Within r²SCAN with a full core hole, an O atom (neighbours Zn at 1.93 Å (which has 4 O), In at 2.09 Å (5 O), In at 2.14 Å (6 O); 2.01 Å from the defect) at an O vacancy (charge +2; the missing O was bonded to 2 In and 2 Zn; nearest metals Zn at 1.8 Å, In at 2.3 Å, Zn at 2.9 Å, In at 2.9 Å and Zn at 3.2 Å) in amorphous 2:1:2 indium-gallium-zinc oxide (remark: such values missed their lab check; a learned potential made the glass) is found to have an O K-edge onset energy relative to that of the same atom in the defect-free cell of 0.06 eV and a defect-induced shift of the same atom's O K-edge absorption centroid of -0.14 eV.
An O atom (neighbours Ga at 1.80 Å (which has 4 O), Ga at 2.06 Å (6 O), In at 2.11 Å (5 O); 3.51 Å from the defect) at an O vacancy (charge 0; the missing O was bonded to 1 In, 1 Ga and 2 Zn; nearest metals Zn at 1.6 Å, Zn at 1.7 Å, In at 2.1 Å, Ga at 2.9 Å and Ga at 3.7 Å) in amorphous 1:1:2 indium-gallium-zinc oxide was studied in r²SCAN with half a core hole (remark: such values missed their lab check; a learned potential made the glass; includes a lasting rearrangement of the glass), where its O K-edge onset energy relative to that of the same atom in the defect-free cell equals -0.22 eV and its defect-induced shift of the same atom's O K-edge absorption centroid equals -0.35 eV.
Within LAK with a full core hole on r²SCAN geometries, an O atom (neighbours Ga at 1.80 Å (which has 4 O), Ga at 1.83 Å (4 O), Ga at 2.34 Å (5 O); 2.99 Å from the defect) at an O vacancy (charge +2; the missing O was bonded to 1 Ga and 2 Zn; nearest metals Zn at 2.4 Å, Zn at 2.6 Å, Ga at 2.8 Å, Ga at 3.4 Å and Ga at 3.4 Å) in amorphous 1:3:2 indium-gallium-zinc oxide (remark: such values missed their lab check; a learned potential made the glass) is found to have an O K-edge onset energy relative to that of the same atom in the defect-free cell of -1.30 eV and a defect-induced shift of the same atom's O K-edge absorption centroid of -0.03 eV.
Within r²SCAN with half a core hole, an O atom (neighbours Ga at 1.91 Å (which has 4 O), Zn at 1.98 Å (4 O), Zn at 2.06 Å (4 O), In at 2.27 Å (5 O); 2.33 Å from the defect) at an O vacancy (charge +2; the missing O was bonded to 1 Ga and 2 Zn; nearest metals Zn at 2.2 Å, Ga at 2.3 Å, Zn at 2.5 Å, Zn at 3.1 Å and Ga at 3.7 Å) in a-InGaZnO<sub>4</sub> at a low density of 5.53 g/cm³ (remark: such values missed their lab check; a learned potential made the glass) is found to have an O K-edge onset energy relative to that of the same atom in the defect-free cell of 0.21 eV and a defect-induced shift of the same atom's O K-edge absorption centroid of -0.27 eV.
Within LAK with a full core hole on r²SCAN geometries, an O atom (of a hydroxyl; neighbours In at 2.13 Å (which has 5 O), In at 2.25 Å (6 O), In at 2.53 Å (6 O); H at 0.978 Å; 0.98 Å from the defect) at interstitial H (charge +1; as a hydroxyl; nearest metals In at 2.4 Å, In at 2.6 Å, In at 2.7 Å, Zn at 2.7 Å and In at 3.1 Å) in amorphous 4:1:1 indium-gallium-zinc oxide (remark: such values missed their lab check; a learned potential made the glass) is found to have an O K-edge onset energy relative to that of the same atom in the defect-free cell of 2.44 eV and a defect-induced shift of the same atom's O K-edge absorption centroid of 1.02 eV.
Within LAK with a full core hole on r²SCAN geometries, an O atom (of a hydroxyl; neighbours In at 2.23 Å (which has 5 O), In at 2.26 Å (6 O), In at 2.31 Å (5 O); H at 0.995 Å; 1.0 Å from the defect) at interstitial H (charge +1; as a hydroxyl; nearest metals In at 2.6 Å, In at 2.6 Å, In at 2.7 Å, Ga at 2.8 Å and In at 3.0 Å) in amorphous 4:2:3 indium-gallium-zinc oxide (remark: such values missed their lab check; a learned potential made the glass) is found to have an O K-edge onset energy relative to that of the same atom in the defect-free cell of 2.12 eV and a defect-induced shift of the same atom's O K-edge absorption centroid of 0.91 eV.
An O atom (neighbours Ga at 1.92 Å (which has 4 O), Zn at 1.99 Å (4 O), In at 2.15 Å (5 O), In at 2.48 Å (6 O); 2.55 Å from the defect) at an O vacancy (charge 0; the missing O was bonded to 2 In, 1 Ga and 1 Zn; nearest metals In at 1.4 Å, Ga at 1.7 Å, Zn at 2.5 Å, In at 2.5 Å and In at 3.7 Å) in amorphous In-Ga-Zn oxide (In:Ga:Zn = 3:1:1) was studied in LAK with a full core hole on r²SCAN geometries (remark: such values missed their lab check; a learned potential made the glass), where its O K-edge onset energy relative to that of the same atom in the defect-free cell equals -0.09 eV and its defect-induced shift of the same atom's O K-edge absorption centroid equals -0.24 eV.
An O atom (neighbours Ga at 1.86 Å (which has 4 O), Zn at 1.92 Å (3 O), Zn at 2.13 Å (4 O), In at 2.29 Å (6 O); 2.5 Å from the defect) at an O vacancy (charge +2; the missing O was bonded to 1 Ga and 3 Zn; nearest metals Zn at 2.2 Å, Ga at 2.5 Å, Zn at 2.6 Å, Zn at 2.7 Å and Zn at 3.4 Å) in amorphous In-Ga-Zn oxide (In:Ga:Zn = 1:3:6) was studied in r²SCAN with a full core hole (remark: such values missed their lab check; a learned potential made the glass), where its O K-edge onset energy relative to that of the same atom in the defect-free cell equals 0.20 eV and its defect-induced shift of the same atom's O K-edge absorption centroid equals 0.20 eV.
Within r²SCAN with half a core hole, an O atom (neighbours Ga at 1.88 Å (which has 4 O), Ga at 1.94 Å (5 O), In at 2.12 Å (5 O); 2.93 Å from the defect) at an O vacancy (charge 0; the missing O was bonded to 3 In and 1 Ga; nearest metals Ga at 1.6 Å, In at 1.9 Å, In at 2.4 Å, In at 2.5 Å and In at 3.7 Å) in amorphous In-Ga oxide (In:Ga = 3:1) (remark: such values missed their lab check; a learned potential made the glass) is found to have an O K-edge onset energy relative to that of the same atom in the defect-free cell of -0.61 eV and a defect-induced shift of the same atom's O K-edge absorption centroid of -0.15 eV.
Within r²SCAN with a full core hole, an O atom (neighbours Ga at 2.03 Å (which has 5 O), In at 2.03 Å (4 O), In at 2.14 Å (5 O), In at 2.39 Å (7 O); 2.75 Å from the defect) at an O vacancy (charge +2; the missing O was bonded to 3 In and 1 Zn; nearest metals In at 2.4 Å, Zn at 2.5 Å, In at 2.6 Å, In at 2.6 Å and In at 3.4 Å) in amorphous 2:1:1 indium-gallium-zinc oxide (remark: such values missed their lab check; a learned potential made the glass) is found to have an O K-edge onset energy relative to that of the same atom in the defect-free cell of -0.10 eV and a defect-induced shift of the same atom's O K-edge absorption centroid of -0.16 eV.
Within r²SCAN with half a core hole, an O atom (neighbours Ga at 1.87 Å (which has 4 O), Ga at 1.91 Å (4 O), Ga at 1.93 Å (5 O); 2.3 Å from the defect) at an O vacancy (charge +2; the missing O was bonded to 3 Ga; nearest metals Ga at 2.0 Å, Ga at 2.1 Å, Ga at 2.7 Å, Ga at 3.0 Å and Ga at 3.0 Å) in amorphous Ga2O3 (remark: such values missed their lab check; a learned potential made the glass) is found to have an O K-edge onset energy relative to that of the same atom in the defect-free cell of 0.43 eV and a defect-induced shift of the same atom's O K-edge absorption centroid of 0.16 eV.
Within r²SCAN with half a core hole, an O atom (of a hydroxyl; neighbours In at 2.12 Å (which has 5 O), In at 2.16 Å (5 O), Zn at 2.46 Å (5 O); H at 1.040 Å; 1.04 Å from the defect) at interstitial H (charge +1; as a hydroxyl; nearest metals Zn at 2.4 Å, In at 2.5 Å, Zn at 2.6 Å, In at 2.7 Å and Zn at 2.7 Å) in amorphous In-Zn oxide (In:Zn = 1:1) (remark: such values missed their lab check; a learned potential made the glass; includes a lasting rearrangement of the glass) is found to have an O K-edge onset energy relative to that of the same atom in the defect-free cell of 1.59 eV and a defect-induced shift of the same atom's O K-edge absorption centroid of 1.93 eV.
An O atom (of a hydroxyl; neighbours Ga at 1.88 Å (which has 4 O), Zn at 2.05 Å (5 O), Zn at 2.24 Å (5 O); H at 1.010 Å; 1.01 Å from the defect) at interstitial H (charge +1; as a hydroxyl; nearest metals Zn at 2.3 Å, Ga at 2.4 Å, Ga at 2.7 Å, Zn at 2.8 Å and Zn at 3.2 Å) in amorphous In-Ga-Zn oxide (In:Ga:Zn = 1:1:4) was studied in r²SCAN with half a core hole (remark: such values missed their lab check; a learned potential made the glass; includes a lasting rearrangement of the glass), where its O K-edge onset energy relative to that of the same atom in the defect-free cell equals 1.88 eV and its defect-induced shift of the same atom's O K-edge absorption centroid equals 1.50 eV.